Task: estimate the r2SCAN result for the (100) surface of zircon-type YVO₄ (top layer O, then YVO₂).
Answer: E_surf 0.64 J/m^2